Computed values

Q: What does LDA give for In2AlAs3 [P3m1]?
A: The calculated minimum direct band gap is 0.223 eV.

Q: What does GW (G0W0 from PBE) give for 2H-copper aluminum oxide [P6_3/mmc, No. 194] (-2.4% biaxial strain in the (0001) plane)?
A: The calculated minimum direct band gap is 3.373 eV.

Task: estimate the revTPSS result for tetragonal Sr2LaNbO6 (strontium lanthanum niobium oxide) [I4/m, No. 87].
Answer: calculated minimum direct band gap 3.205 eV

Q: What does RPBE give for monoclinic GeN4Si2 [Pm, No. 6] (-1% biaxial strain in the (100) plane)?
A: The calculated minimum direct band gap is 3.979 eV.

Task: estimate the HSE06 result for tetragonal ordered Mg0.75Zn0.25O [P4/mmm, No. 123] (at 2.5 GPa).
Answer: calculated minimum direct band gap 5.450 eV

Q: What does PBEsol give for YGa2N3 [C2/c] (on the lattice of YSc2N3)?
A: The calculated minimum direct band gap is 0.955 eV.

Task: estimate the HSE06 result for rhombohedral Ag2TaNbO6 (silver tantalum niobium oxide) [R3, No. 146] (+3% biaxial strain in the (0001) plane, other dimensions held).
Answer: calculated minimum direct band gap 3.753 eV

Task: estimate the B3LYP result for tetragonal BaPbSn2O6 (barium lead tin oxide) [P4/mmm, No. 123].
Answer: calculated minimum direct band gap 3.938 eV